DFT results

formula; space group; theory; bulk modulus [GPa]
LuCuSe2; C2/m; PET-OMAD-S (machine-learned potential); 52
Hf3Ru3BP2; P-62m; PET-OMat-S (machine-learned potential); 206
Ga2GeS; R-3m, No. 166; PET-OMat-S (machine-learned potential); 55
ScAgZn2; F-43m, No. 216; MACE-MPA-0 (machine-learned potential); 78
Ca2LaAlN; P4/mmm; hybrid DFT (HSE06); 58
Sr2PbS3; P-3m1, No. 164; DFT (PBEsol); 55
MgGa2Se4; I-4; hybrid DFT (HSE06); 39
Hf3NbCN3; P4/mmm, No. 123; DFT (PBEsol); 286